Calculated properties

Q: What does r2SCAN + Landauer transport give for the Σ51 (117)[1-10] symmetric tilt grain boundary in CsCl-type RuAl (remark: this method missed its lab check on pure metals' clean boundaries)?
A: The area-specific resistance is 0.678 fΩ m², the average reflection probability R is 46.6 % and the ballistic Landauer conductance per unit area is 0.6868 ×10¹⁵ S/m².

Q: What does PBEsol + Landauer transport give for the Σ3 (441)/(225)[1-10] asymmetric tilt grain boundary in fcc Al (remark: the same calculation in r2SCAN missed its lab check)?
A: The area-specific resistance is 0.220 fΩ m², the mean reflection coefficient for electrons arriving from the (441) grain is 23.1 %, the mean reflection coefficient for electrons arriving from the (225) grain is 25.9 % and the ballistic Landauer conductance per unit area is 1.117 ×10¹⁵ S/m².

Task: estimate the PBEsol + Landauer transport result for the Σ19 (331)[1-10] symmetric tilt grain boundary in fcc Cu (remark: the same calculation in r2SCAN missed its lab check).
Answer: area-specific resistance 0.253 fΩ m², average reflection probability R 22.7 % and ballistic Landauer conductance per unit area 0.8948 ×10¹⁵ S/m²

Task: estimate the PBEsol + Landauer transport result for the MoSi2(110)/TaN(111)/MoSi2(110) trilayer (C11b MoSi2, 7 atomic layers of N-terminated rock-salt TaN) (layers given from bottom to top, coincidence supercell of 3:7:3 surface cells, strain ≤ 3.3%, close-packed directions rotated by 19° then 19° from one crystal to the next) (remark: the same calculation in r2SCAN missed its lab check on sharp joins of pure metals; an idealized interface; sensitive to the cell, as the crystal has few channels).
Answer: area-specific resistance 40.4 fΩ m², average reflection probability R 83.3 % and ballistic Landauer conductance per unit area 0.02062 ×10¹⁵ S/m²

Task: estimate the LAK + Landauer transport result for the (10-11)[1-210] symmetric tilt grain boundary of hcp Re (remark: the same calculation in r2SCAN missed its lab check).
Answer: area-specific resistance 0.691 fΩ m², average reflection probability R 43.9 % and ballistic Landauer conductance per unit area 0.6344 ×10¹⁵ S/m²

Q: What does PBEsol + Landauer transport give for the fcc-Cu(111)/C11b-WSi2(110) interface (lowest layer listed first, 3 and 1 surface cells matched, strain within 1.9%, close-packed rows parallel) (remark: the same calculation in r2SCAN missed its lab check on sharp joins of pure metals; an idealized interface; sensitive to the cell, as the crystal has few channels)?
A: The area-specific resistance is 10.9 fΩ m², the mean probability of electron backscattering into the lower Cu for incidence from that side is 93.9 %, the mean electron reflection probability for incidence from the upper WSi2 is 53.0 % and the ballistic Landauer conductance per unit area is 0.06750 ×10¹⁵ S/m².

Q: What does LAK + Landauer transport give for the fcc Cu(111) / AlAu2-terminated P21/m AuAl(101) junction (listed bottom to top, common cell with 11:2 surface unit cells, peak strain 2.1%, successive crystals' close-packed directions rotated 7°) (remark: the same calculation in r2SCAN missed its lab check on sharp joins of pure metals; an idealized interface)?
A: The area-specific resistance is 0.941 fΩ m², the mean probability of electron backscattering into the lower Cu for incidence from that side is 60.4 %, the mean electron reflection probability for incidence from the upper AuAl is 23.0 % and the ballistic Landauer conductance per unit area is 0.4426 ×10¹⁵ S/m².

Q: What does r2SCAN + Landauer transport give for the asymmetric 61.9° grain boundary (1 -5 5)/(-7 -1 1) (Σ17) in CsCl-type IrAl (remark: this method missed its lab check on pure metals' clean boundaries; may not be converged)?
A: The area-specific resistance is 9.51 fΩ m², the mean reflection coefficient for electrons arriving from the (1 -5 5) grain is 74.6 %, the mean reflection coefficient for electrons arriving from the (-7 -1 1) grain is 75.4 % and the ballistic Landauer conductance per unit area is 0.07890 ×10¹⁵ S/m².

Task: estimate the LAK + Landauer transport result for the bcc Mo(110) / bcc W(110) junction (bottom-up, ≤ 0.3% lattice strain, aligned close-packed directions) (remark: the same calculation in r2SCAN missed its lab check; an idealized interface).
Answer: area-specific resistance 0.387 fΩ m², mean probability of electron backscattering into the lower Mo for incidence from that side 41.5 %, R̄ (incident from top W) 8.53 % and ballistic Landauer conductance per unit area 0.6462 ×10¹⁵ S/m²

Q: What does r2SCAN + Landauer transport give for the asymmetric 25.3° tilt grain boundary about [0001], (1 -1 0 0)/(7 -4 -3 0) in hcp Ru (remark: this method missed its lab check)?
A: The area-specific resistance is 0.842 fΩ m², the mean reflection coefficient for electrons arriving from the (1 -1 0 0) grain is 53.5 %, the mean reflection coefficient for electrons arriving from the (7 -4 -3 0) grain is 56.0 % and the ballistic Landauer conductance per unit area is 0.6508 ×10¹⁵ S/m².

Task: estimate the LAK + Landauer transport result for the Σ43 (335)[1-10] symmetric tilt grain boundary in fcc Ir (remark: the same calculation in r2SCAN missed its lab check).
Answer: area-specific resistance 0.625 fΩ m², average reflection probability R 54.8 % and ballistic Landauer conductance per unit area 0.8764 ×10¹⁵ S/m²

Q: What does r2SCAN + Landauer transport give for the asymmetric 24.7° tilt grain boundary about [110], (-6 6 5)/(-7 7 1) in bcc Mo (remark: this method missed its lab check)?
A: The area-specific resistance is 0.885 fΩ m², the mean reflection coefficient for electrons arriving from the (-6 6 5) grain is 51.9 %, the mean reflection coefficient for electrons arriving from the (-7 7 1) grain is 50.7 % and the ballistic Landauer conductance per unit area is 0.5793 ×10¹⁵ S/m².

Q: What does LAK + Landauer transport give for the Σ13 (431)[-111] symmetric tilt grain boundary in CsCl-type NiAl (remark: the same calculation in r2SCAN missed its lab check on pure metals' clean boundaries)?
A: The area-specific resistance is 0.905 fΩ m², the average reflection probability R is 48.5 % and the ballistic Landauer conductance per unit area is 0.5354 ×10¹⁵ S/m².

Q: What does PBEsol + Landauer transport give for the Σ33 (118)[1-10] symmetric tilt grain boundary in bcc Ta (remark: the same calculation in r2SCAN missed its lab check)?
A: The area-specific resistance is 0.604 fΩ m², the average reflection probability R is 52.3 % and the ballistic Landauer conductance per unit area is 0.8658 ×10¹⁵ S/m².

Task: estimate the PBEsol + Landauer transport result for the fcc Rh(111)/hcp Ru(0001) (2 atomic layers)/fcc Rh(111) stack (lowest layer first, largest strain 0.4%, close-packed atomic rows parallel, two aligned leads) (remark: the same calculation in r2SCAN missed its lab check on sharp joins of pure metals; an idealized interface).
Answer: area-specific resistance 0.344 fΩ m², average reflection probability R 43.2 % and ballistic Landauer conductance per unit area 1.253 ×10¹⁵ S/m²

Task: estimate the PBEsol + Landauer transport result for the Σ19 (532)[-111] symmetric tilt grain boundary in bcc Nb (remark: the same calculation in r2SCAN missed its lab check; may depend on the cell's size).
Answer: area-specific resistance 0.566 fΩ m², average reflection probability R 51.8 % and ballistic Landauer conductance per unit area 0.9149 ×10¹⁵ S/m²

Q: What does LAK + Landauer transport give for the Σ7 (21-30)[0001] symmetric tilt grain boundary in hcp Os (remark: the same calculation in r2SCAN missed its lab check)?
A: The area-specific resistance is 1.67 fΩ m², the average reflection probability R is 65.1 % and the ballistic Landauer conductance per unit area is 0.3906 ×10¹⁵ S/m².

Task: estimate the PBEsol + Landauer transport result for the Σ3 (112)[1-10] symmetric tilt grain boundary in CsCl-type RhAl (remark: the same calculation in r2SCAN missed its lab check on pure metals' clean boundaries).
Answer: area-specific resistance 1.86 fΩ m², average reflection probability R 44.7 % and ballistic Landauer conductance per unit area 0.2410 ×10¹⁵ S/m²

Q: What does PBEsol + Landauer transport give for the fcc Ir(111) / 1 atomic plane of bcc Mo(110) / fcc Ir(111) junction (written from the bottom layer up, lattice-matched with 15:14:15 surface cells, strains up to 1.4%, close-packed rows misoriented by 11° at the lower interface and 11° at the upper, upper lead a twin of the lower) (remark: the same calculation in r2SCAN missed its lab check on sharp joins of pure metals; an idealized interface; a layer is distorted or partly rebuilt)?
A: The area-specific resistance is 0.806 fΩ m², the average reflection probability R is 60.6 % and the ballistic Landauer conductance per unit area is 0.7520 ×10¹⁵ S/m².

Q: What does PBEsol + Landauer transport give for the Σ33 (118)[1-10] symmetric tilt grain boundary in bcc W (remark: the same calculation in r2SCAN missed its lab check)?
A: The area-specific resistance is 0.942 fΩ m², the average reflection probability R is 47.5 % and the ballistic Landauer conductance per unit area is 0.5041 ×10¹⁵ S/m².

Task: estimate the PBEsol + Landauer transport result for the (0 1 -3)//(0 2 -1) asymmetric boundary (44°) in MnP-structured NiSi (remark: the same calculation in r2SCAN missed its lab check on pure metals' clean boundaries; may not be converged).
Answer: area-specific resistance 1.97 fΩ m², mean reflection coefficient for electrons arriving from the (0 1 -3) grain 49.6 %, mean reflection coefficient for electrons arriving from the (0 2 -1) grain 54.7 % and ballistic Landauer conductance per unit area 0.2640 ×10¹⁵ S/m²

Q: What does LAK + Landauer transport give for the MnP-type NiSi(010) / 7 atomic planes of Ti-terminated rock-salt TiN(111) / MnP-type NiSi(010) junction (listed from the bottom up, matched at 4:15:4 surface cells, strained by up to 3.7%, each crystal's close-packed rows turned from the last one's by 5° then 5°) (remark: the same calculation in r2SCAN missed its lab check on sharp joins of pure metals; an idealized interface)?
A: The area-specific resistance is 3.92 fΩ m², the average reflection probability R is 68.7 % and the ballistic Landauer conductance per unit area is 0.1751 ×10¹⁵ S/m².

Q: What does r2SCAN + Landauer transport give for the MoP (41-54) twin boundary (WC type) (remark: this method missed its lab check on pure metals' clean boundaries)?
A: The area-specific resistance is 1.67 fΩ m², the average reflection probability R is 52.9 % and the ballistic Landauer conductance per unit area is 0.3171 ×10¹⁵ S/m².

Q: What does PBEsol with spin–orbit coupling + Landauer transport give for the fcc Ir(111) / C54 TiSi2(001) junction (listed from the bottom up, matched at 3:1 surface cells, strained by up to 0.7%, close-packed rows parallel, with a the shortest axis and c the longest) (remark: the same calculation in r2SCAN missed its lab check on sharp joins of pure metals; an idealized interface)?
A: The area-specific resistance is 1.49 fΩ m², the mean probability of electron backscattering into the lower Ir for incidence from that side is 79.2 %, the mean electron reflection probability for incidence from the upper TiSi2 is 32.7 % and the ballistic Landauer conductance per unit area is 0.3756 ×10¹⁵ S/m².